Compound  Symmetry  Case  Method  Remark  Surface energy per unit area [J m-2]
GeO2(001) slab  C2/m  t_film = 10.5 Å  HISS  doubtful: it includes the strain energy of another functional's geometry  0.7
BaScCuSe3  P21/m  (010) surface, 6.0 Å film  DFT-PBEsol  -  0.7
Ti3RhZn2(110) slab  P4mm  t_film = 4.4 Å  SevenNet-0 (machine-learned potential)  -  1.3
Ag4Al7  C2/m  (001) surface, 6.6 Å film  DFT-PBEsol  -  1.1
TiVO4(110) slab  Pmma  t_film = 4.0 Å  DFT-PBEsol  -  1.4
RhPt5Pd4(110) slab  P4/mmm  t_film = 3.9 Å  PET-MAD-S 1.6 (machine-learned potential)  -  2.0
Sc3Ir2Co(010) slab  Cmmm  t_film = 20.1 Å  DFT (r2SCAN)  -  2.0
YAgOSe(11-20) slab  R-3m  t_film = 9.9 Å  hybrid DFT (HSE06)  -  0.5